Within r2SCAN+rVV10//rev-vdW-DF2, the reaction MoHOCl3* + H* → MoOCl3* + H2* on Mo(110) (remark: the same calculation in rev-vdW-DF2 missed its lab check; only an estimate, as no saddle converged) is found to have an activation barrier from the separately adsorbed reactants of 1.10 eV.
Within HSE06 + a hydrogenic model with r2SCAN's band mass, the point defect Na_Sn in romarchite (OSn) (remark: an unsure finite-size correction; this method missed its lab check) is found to have a transition level above valence band (0/-1) of 0.11 eV and a transition level below conduction band (0/-1) of 0.23 eV.
One impact of a neutral 5 eV H atom on bare Si(100), with buckled dimers (p(2×2)) (incident along the normal, aimed at a point 0.1 Å from the highest Si atom, on a line that passes 0.10 Å from Si at the top and 1.82 Å from Si 1.4 Å below the top, slab at 0 K, depths below the host's highest atom, negative above it) was studied in r2SCAN molecular dynamics (remark: one trajectory, not a mean), where its distance from the projectile to its nearest atom (at 0.3 fs) equals 3.07 Å, its distance from the projectile to its nearest atom (at 2.3 fs) equals 2.44 Å, its distance from the projectile to its nearest atom (at 4.1 fs) equals 1.80 Å, its distance from the projectile to its nearest atom (at 5.8 fs) equals 1.17 Å, its distance from the projectile to its nearest atom (at 6.9 fs) equals 0.91 Å and its distance from the projectile to its nearest atom (at 8.7 fs) equals 1.35 Å.
Within r2SCAN-D4//ωB97X-D3(BJ), the gas-phase ion-pair formation e⁻ + MoO2EtCl → Mo(O)EtCl⁺ + O⁻ + e⁻ (remark: not checked against measurements) is found to have a thermochemical threshold energy at 0 K of 12.59 eV.
The ligand transfer F* + TiCl4 → Cl* + TiFCl3, which hands Cl to a top Hf atom (originally bonded to 5 F and 3 O) on fluorinated monoclinic HfO2(-111), with 18.3 F per nm² (1.31 nm² cell) was studied in ωB97M-V//r2SCAN+rVV10 (remark: r2SCAN+rVV10 missed its lab check on barriers; a higher saddle may lie on the way; the saddle may be that of another motion; the starting site has a lower form; the surface is metastable, as it has a lower form), where its activation barrier (from the adsorbed state) equals 0.41 eV, its transition-state energy (relative to the separated reactants) equals -0.41 eV and its reverse barrier (from the adsorbed products) equals 0.08 eV.
Within r2SCAN, H_i near the interface of Al0.25Ga0.75N grown pseudomorphically on GaN(0001) (2.7 Å into the GaN from interface 1, the Ga face, (0001), of GaN against Al0.25Ga0.75N, bonded to 1 Ga + 1 N at charge +1, bonded to 3 Ga at charge -1, Fermi level at the VBM of GaN, against H2 molecules) (remark: one site in one model; not checked against measurements) is found to have a formation energy (charge +1) of -0.07 eV, a formation energy (charge 0) of 2.93 eV and a formation energy (charge -1) of 4.42 eV.
Within RPBE//rev-vdW-DF2, the reaction W(CO)6(gas) + 2/3 Si3H8(gas) ⟶ WSi2(solid) + 6 CO(gas) + 8/3 H2(gas) (remark: this method missed its lab check, putting depositions too far uphill) is found to have an electronic reaction energy of 3.35 eV, a reaction free energy with each gas at 1 bar (200 °C) of -1.34 eV, a reaction free energy with each gas at 1 bar (300 °C) of -2.23 eV and a reaction free energy with each gas at 1 bar (400 °C) of -3.10 eV.
Within HSE06-D3(BJ)//r2SCAN+rVV10, the reaction HfCl3* → HfCl2* + Cl* (further dissociation; following HfCl4 → HfCl3* + Cl*; the grafted Hf is bonded to three N of the surface) on bare (0001) surface of β-Si3N4 (slab model with a 1.50 nm² lateral cell) (remark: not checked against measurements) is found to have an activation barrier of 0.54 eV and a reverse barrier of 0.20 eV.
Within PBEsol on r2SCAN geometries, an extra Ni atom in amorphous CaMgSi2O6 (charge 0, mean over cells' lowest sites) (remark: not checked against measurements; a learned potential made the glass) is found to have a solution energy (against bulk Ni) of 2.22 eV and a solution energy (against a free Ni atom) of -3.24 eV.
Within ωB97X-D3(BJ), gaseous MnOF⁺ (quartet, cation of: fluorooxomanganese) is found to have a Hirshfeld charge on the Mn atom of 1.11 e, a Hirshfeld charge on the O atom of 0.02 e, a Hirshfeld charge on the F atom of -0.13 e, a Hirshfeld spin population on the Mn atom of 3.72, a Hirshfeld spin population on the O atom of -0.86 and a Hirshfeld spin population on the F atom of 0.14.
Within PBE0-D3(BJ), the gas-phase reaction HfF4(NMe3) → HfF4 + NMe3 (remark: not checked against measurements) is found to have a bond dissociation enthalpy at 298 K of 107.1 kJ/mol and a reaction entropy at 298 K and 1 bar of 162 J/(mol K).
the Al site occupied by La in a stack of amorphous Al2O3 between two TiN(001) contacts (3.0 Å from the outer electrode plane, interface 1, nearest neighbours 4 O, 8.6×10¹³ per cm²) was studied in LAK (remark: one site in one model; includes a wider rearrangement of the stack; not checked against measurements), where its formation energy at the electrode's Fermi level (against double hcp La and fcc Al) equals -0.39 eV.
Within rev-vdW-DF2, a pseudomorphic Ti overlayer on Rh(111) (remark: the same calculation in r2SCAN+rVV10 missed its lab check on wetting) is found to have an energy per atom to add monolayer 1 from the unstrained bulk metal (negative if it wets) of -0.38 eV, an energy per atom to add monolayer 2 from the unstrained bulk metal of 0.04 eV, an energy per atom to add monolayer 3 from the unstrained bulk metal of 0.18 eV, a change in surface energy from the first monolayer, against the bulk metal of -0.98 J/m², a binding energy per atom of the first monolayer against free atoms (positive if bound) of 5.77 eV and an energy per atom to bury the first monolayer under the substrate's top layer of -0.99 eV.
Within rev-vdW-DF2 on r2SCAN+rVV10 geometries, one HCl molecule in amorphous hydrogenated carbon (a-C:H) containing 36 at.% hydrogen (C96H54 model) (lowest-energy solute site in one amorphous cell, centred 2.72 Å from the nearest atom of the solute-free host, minimum solute–host separation r(H–H) = 2.26 Å) (remark: not checked against measurements; the glass is a bond-switching model; for the intact gas, which may also react with the glass) is found to have a solution energy (from the free gas, negative if bound) of -0.46 eV.
A Ga atom (bonded to 4 O; 2.20 Å from the defect) at interstitial H (charge +1; as a hydroxyl; nearest metals Ga at 2.2 Å, Ga at 2.3 Å, Ga at 2.6 Å, Ga at 2.8 Å and Ga at 3.4 Å) in amorphous Ga-Zn oxide (Ga:Zn = 2:1) was studied in r2SCAN (remark: such values missed their lab check; a learned potential made the glass), where its quadrupole coupling C_Q of ⁷¹Ga equals -16.0 MHz and its field-gradient asymmetry η equals 0.48.
B_C–F_C in 4H-CSi (4H polytype, charge +1, spin 1/2, on the quasi-cubic site of C and the quasi-cubic site of C, about C1 symmetry, nucleus: F with 2 Si at 1.84 to 1.86 Å, part of the defect, 2.54 Å from the atom with the most spin) was studied in DD-PBE0 on HSE06 geometries (remark: this charge is never the stable one), where its isotropic ¹⁹F hyperfine coupling a equals 1507 MHz, its axial ¹⁹F hyperfine coupling b (A∥ = a + 2b) equals 55.7 MHz and its net spin on the atom (in its Voronoi cell) equals 0.113 electrons.
HCOOH* → HCO* + OH* on Ir(111) precovered with 11.6 F atoms/nm² (slab area 1.03 × 10⁻¹⁴ cm² per cell) was studied in rev-vdW-DF2 (remark: this method missed its lab check on clean surfaces' barriers; any barrier to entering the layer is left out), where its energy of the transition state relative to the gas-phase reactant equals -1.05 eV.
B on Si's site next to interstitial H in Si2N2O in Cmc21 (charge +1, spin 1/2, about C1 symmetry, nucleus: Si with 1 O at 1.61 Å and 3 N at 1.70 to 1.82 Å, 1.82 Å from the atom with the most spin) was studied in HSE06 (remark: the isotropic part lacks core polarization), where its principal ²⁹Si hyperfine value (smallest in size) equals 25.3 MHz, its principal ²⁹Si hyperfine value (middle in size) equals 25.5 MHz and its principal ²⁹Si hyperfine value (largest in size) equals 26.6 MHz.
Within harmonic transition-state theory on optB88-vdW//rev-vdW-DF2, the reaction SiCl3OC(CH3)(CHC(CH3)(O))* → SiCl2OC(CH3)(CHC(CH3)(O))* + Cl* on Ru/Si-terminated CsCl-type RuSi(110) (remark: the same calculation in rev-vdW-DF2 missed its lab check on barriers; a lower, chelated state may have been missed) is found to have a log10 of the forward rate constant in s⁻¹ (200 °C) of 3.9, a log10 of the forward rate constant in s⁻¹ (300 °C) of 5.3 and a log10 of the forward rate constant in s⁻¹ (400 °C) of 6.3.
Within B2GP-PLYP-D3(BJ)//ωB97X-D3(BJ), gaseous FeO (name: iron monoxide) (remark: not checked against measurements; spin-contaminated) is found to have an anion vertical detachment energy of 1.99 eV.
a substitutional chlorine impurity (Cl_O) in an amorphous oxide of In and Zn in the atomic ratio 1:1 (Fermi energy set to the CBM, with respect to ½Cl2 and ½O2) was studied in HSE06 (relaxed in HSE06) (remark: a learned potential made the glass; not checked against measurements; some sites trap no further electrons), where its standard deviation over sites of the formation energy (charge +1) equals 0.35 eV.
Within optB88-vdW//rev-vdW-DF2, HN(CH3)2* on Hf/N-terminated HfN(100) (remark: the same calculation in rev-vdW-DF2 missed its lab check; the program warned about an electronic state) is found to have an adsorption energy (negative if bound) of -1.30 eV and a formation energy (against CH4(g), NH3(g) and H2(g)) of 0.57 eV.
Within harmonic transition-state theory on optB88-vdW//rev-vdW-DF2, the H-transfer step from adsorbed CH3CHCH to the Rh(211) surface, CH3CHCH* → CH3CCH* + H* (remark: the same calculation in rev-vdW-DF2 missed its lab check on barriers) is found to have a log10 of the forward rate constant in s⁻¹ (200 °C) of 8.9, a log10 of the forward rate constant in s⁻¹ (300 °C) of 9.6, a log10 of the forward rate constant in s⁻¹ (400 °C) of 10.0 and a log10 of the backward rate constant in s⁻¹ (300 °C, per site at unit coverages) of 5.3.
An O atom (bonded to 2 In and 1 Ga; 3.47 Å from the defect) at an O vacancy holding one H (charge -1; as H on metal; the missing O was bonded to 3 In; nearest metals In at 1.6 Å, In at 1.9 Å, In at 2.1 Å, Zn at 3.0 Å and Zn at 3.3 Å) in amorphous InGaZnO4 of low density (4.75 g/cm³) was studied in HSE06 on r2SCAN geometries (remark: such values missed their lab check; a learned potential made the glass; it may ionize in a larger cell; metals trap two of the electrons, and in HSE06 such forms are almost never as stable as charge +1), where its quadrupole coupling C_Q of ¹⁷O equals 5.35 MHz.